r²SCAN+rVV10 run on (2×1)-reconstructed Si0.5Ge0.5(100) surface with each dimer atom terminated by one fluorine atom, etch step F2(g) → F (on a further Ge) + F (on the site's neighbour Si and a further Ge), with the surface's Si-Ge parted (the first reaction of F2 near the Si-Si back bond of (*Si)2SiF2; once the site has reacted with 1 F2), near the site: one Si that starts bonded to Si at 2.33, Ge at 2.39, Ge at 2.39 and Ge at 2.40 Å, 1.22 nm² cell (remark: not checked against measurements; one random arrangement of the alloy) finished: reactant adsorption energy (negative if bound) = -0.22 eV, reaction energy ΔEr (product relative to isolated reactants) = -4.99 eV
hybrid DFT (HSE06) run on amorphous indium germanium oxide (In:Ge = 5:1 in atomic ratio) with interstitial hydrogen, 4-site mean, 1 Ge around the site, Fermi level at the CBM, chemical potential μ = ½E(H2) (remark: a learned potential made the glass; not checked against measurements) finished: formation energy of the defect with charge -1 (non-hydride configurations excluded at charge -1) = 1.66 eV
LDA on PBEsol geometries run on cubic Al (space group Fm-3m, #225), Sn randomly substituted for Al, N_defects/N_sites = 25.0/100 (remark: the lattice partly rebuilt itself on relaxing; a cell changed shape, which a film might not allow) finished: density of states at the Fermi level = 0.44 states/(eV atom)
hybrid DFT (HSE06) run on h-BN (space group P63/mmc), Be on B's site next to C on N's site, at the measured lattice, charge +1, spin 1/2, about Cs symmetry, nucleus: N with 3 B at 1.44 to 1.45 Å, 2.49 Å from the atom with the most spin, mean of 2 alike finished: nitrogen-14 hyperfine interaction tensor eigenvalue closest to zero = 1.72 MHz, ¹⁴N principal hyperfine coupling constant (middle by magnitude) = 2.16 MHz, principal ¹⁴N hyperfine coupling constant of largest magnitude = 8.16 MHz, core contribution to A_iso(¹⁴N) = -2.09 MHz
r²SCAN + harmonic transition-state theory run on N(Si)2(Al) dangling-bond defect near the interfaces of Si3N4 with the polar faces of Al0.25Ga0.75N, 1.2 Å into the amorphous Si3N4 from interface 1, the metal face, (0001), of Al0.25Ga0.75N against Si3N4, total charge 0, reaction: N-H → bare N + H on a nearby anion (remark: one path at one site in one model; only H's modes are counted; no tunnelling; not checked against measurements) finished: hydrogen-to-deuterium isotope effect on the forward reaction rate at 125 °C = 3.8, hydrogen-to-deuterium isotope effect on the forward reaction rate at 400 °C = 2.3, kr,H/kr,D at 125 °C = 4.0, kr,H/kr,D at 400 °C = 2.4
DFT (r2SCAN) run on an extra Ir atom in organosilicate glass (SiCOH) with one methyl group to three Si, charge 0, mean over cells' lowest sites (remark: the glass is a bond-switching model) finished: net Bader charge of Ir = -0.27 e, net spin magnetization = 1 μB
ωB97X-D3(BJ) run on homogeneous gas reaction in which WH(CH3)5 and AlH3 swap ligands to yield WH2(CH3)4 and AlH2(CH3) finished: reaction entropy change ΔS at 298 K and a pressure of 1 bar = 37.8 J/(mol K), vibrational zero-point term in ΔrH = 0.7 kJ mol⁻¹
r²SCAN+rVV10 run on (101)-oriented alpha-cristobalite SiO2 with 4.9 Q3 Si-OH surface sites per nm², loss peak (mostly the Si-O stretch of O bonded to Mg and Si; the higher in wavenumber of 2 such) in the infrared difference spectrum (after less before, reacting groups only, field normal to the surface, 20 cm-1 line width) of the step Mg-O-H* + Hf(NMe2)4 → Mg-O-Hf(NMe2)3* + HNMe2 (earlier: MgCp2 binds at O-H and loses Cp as CpH, then H2O replaces the grafted group's Cp with OH, releasing CpH), computational cell 1.6 nm² in area (remark: not checked against measurements; other bonds also changed, which the equation doesn't show; the product may have lower forms) finished: loss of infrared intensity per cell, expressed as that of a single line of equal height = 150 km/mol
DFT (r2SCAN) run on θ-Al2O3 (space group C2/m), Hf on Al's site next to Hf on Al's site, in its lowest form at each charge (remark: not checked against measurements) finished: P_min (q = 0), lowest principal value of the elastic dipole tensor Pij (P > 0 for expansion) = 21.0 eV, P2 (q = 0), elastic dipole tensor eigenvalue with P1 ≤ P2 ≤ P3 (positive for expansion) = 26.3 eV, largest principal value of the elastic dipole tensor in charge state 0 (positive for lattice expansion) = 34.1 eV
LAK on r²SCAN geometries run on MgZnO2 (Pmc2₁) with 12.5% Nb substitution for Mg (2.6×10²¹ cm⁻³), chemically ordered alloy, periodic neutral impurities, r2SCAN lattice of the undoped host, spin-orbit coupling neglected (remark: not checked against measurements) finished: shift of the valence band maximum on doping, referenced to the host atomic cores = -0.138 eV, Bloch character retained by the valence band edge = 89 %, Nb character of the VBM = 0.7 %, VBM spin splitting (minority − majority) = 0.020 eV, dopant-induced CB edge shift (host-core reference) = -0.083 eV, retained spectral weight at the conduction band minimum (CBM) = 95 %
PBEsol on HSE06 geometries run on ordered Hf0.5Zr0.5O2 (space group Pc, #7), Al(Hf)-Si(Hf), polar orthorhombic phase, Hf and Zr in alternate (001) planes, charge 0, spin 1/2, about C1 symmetry, nucleus: Hf with 7 O at 2.05 to 2.37 Å, 3.6 Å from the atom with the most spin (remark: a lower, rearranged state exists) finished: atomic spin population (Voronoi partitioning) = 0.003 electrons
RPBE//rev-vdW-DF2 run on HCOOH adsorbed on Rh(211) precovered with 1.7 acac per nm², 1.78 nm² cell, acac: acetylacetonate (remark: the same calculation in rev-vdW-DF2 missed its lab check on clean surfaces; the clean surface's cell may differ in width) finished: shift in adsorption energy vs. the clean surface (positive if weaker) = 0.20 eV
ωB97X-D3(BJ) run on gas-phase silylation MoH2Cp2 + SiHCl3 → MoH(SiCl3)Cp2 + H2 finished: d(Mo–Si) of the new bond in the first product = 2.45 Å, first-product Mayer bond order for the newly created Mo–Si bond = 0.93, first product's Hirshfeld charge on molybdenum = 0.32 e, d(H–H) of the new bond in the second product = 0.76 Å, MBO(H–H) for the new bond in product 2 = 1.00
DD-RSH-CAM run on monoclinic Al7BN8 (space group Cm, #8), Cd(Al), chemically ordered alloy, 4b site, 4 N neighbors, mean bond length 1.90 Å (remark: a charge may not be stable; the carriers may be the host's own; this method missed its lab check) finished: E(−1/−3) - E_VBM = 5.66 eV, E_CBM - E(−1/−3) = 0.24 eV
optB88-vdW//rev-vdW-DF2 run on Mo(C6H6)2 adsorbed on the Mo-precovered (19.4 nm⁻²), Si-terminated (112) surface of tetragonal MoSi2, slab area 1.65 × 10⁻¹⁴ cm² per cell (remark: the same calculation in rev-vdW-DF2 missed its lab check on clean surfaces; the surface itself rearranges; an adsorbed state may be short-lived) finished: binding energy to the surface (negative if bound) = -6.34 eV
RPBE//rev-vdW-DF2 run on conversion of adsorbed H2O to adsorbed OH plus adsorbed hydrogen on Ir(211) covered beforehand by 1.6 hfac per nm², 1.82 nm² cell, hfac: hexafluoroacetylacetonate (remark: the clean surface's cell may differ in width) finished: change in transition-state energy from the clean surface, with both energies relative to the gas = 0.06 eV
rev-vdW-DF2 run on reaction AlCpI2* → AlCpI* + I* on Al-terminated Ni2Al3(10-11) (remark: this method missed its lab check) finished: saddle-point energy with respect to the gaseous reactant = -2.71 eV
r²SCAN+rVV10 run on tetragonal (P42/nmc) Hf0.5Zr0.5O2 with Ba on 6.25% of the cation sites and compensating vacancies on 3.12% of the O sites, clamped to the polar phase's (001) plane at -2% biaxial strain, in its own lowest orientation, one quasi-random Hf15Zr15Ba2O62 cell (remark: this method missed its lab check; the tetragonal cell is distorted, and is tetragonal only on average) finished: relative energy with respect to the ferroelectric Pca2_1 film = 3.9 meV per formula unit
r²SCAN with HSE06 band edges run on rutile TiO2 (space group P42/mnm), P on O's site, in the growth that favours it most, with chemical potentials relative to the elements of -0.02 eV for P and -3.67 eV for O (remark: not checked against measurements) finished: energy of formation for net charge +1 with the electron chemical potential at the VBM = 0.27 eV
transition-state theory with Eckart tunneling on PW6B95-D3(BJ)//ωB97X-D3(BJ) run on gas-phase abstraction from Al(C2H5)3 by atomic hydrogen to form Al(C2H4)(C2H5)2 and H2 finished: log10 of the bimolecular rate constant in cm³/(molecule·s) at 100 °C (high-pressure limit) = -10.0, log10 of the bimolecular rate constant in cm³/(molecule·s) at 200 °C (high-pressure limit) = -10.2, log10 of the bimolecular rate constant in cm³/(molecule·s) at 300 °C (high-pressure limit) = -10.3, log10 of the bimolecular rate constant in cm³/(molecule·s) at 400 °C (high-pressure limit) = -10.3
r²SCAN+rVV10 run on 4H-SiC(000-1), with one H on each top C atom, etch step (*Si)CH3 + *Si-H → *Si-*Si + CH4(g) (CH4 leaving, with a neighbour's H; once the site has reacted with 2 H2), 0.98 nm² cell (remark: this method missed its lab check on barriers; may include the relief of strain in an etched pit; on the hexagonally stacked one of this polytype's two terraces; other bonds change too) finished: Ea,rev (from adsorbed products) = 2.32 eV
PBE0-D3(BJ)//ωB97X-D3(BJ) run on gas-phase dissociative electron attachment e⁻ + Mg(NH2)(NHtBu) → Mg(NHtBu)⁻ + NH2 (remark: not checked against measurements) finished: reaction threshold energy from thermochemistry at 0 K = 2.36 eV
RPBE-D3//r²SCAN+rVV10 run on EtOH adsorbed on bare amorphous HfO2, coverage 0.84 per nm², intact (remark: not checked against measurements; one small patch, and a learned potential made the glass; at best metastable, as a reacted form is lower in r2SCAN+rVV10) finished: ΔE_ads (negative means binding) = -1.61 eV
r²SCAN with HSE06 band edges run on cubic ordered Ga0.875Al0.125As (space group F-43m, #216), F(i), atomically ordered alloy, each species in equilibrium with its pure elemental phase (remark: a lower state may be missing; not checked against measurements) finished: ΔHf (EF = E_VBM + Eg/2) = -2.79 eV, thermodynamically stable charge state at EF = E_VBM + Eg/2 = -1 e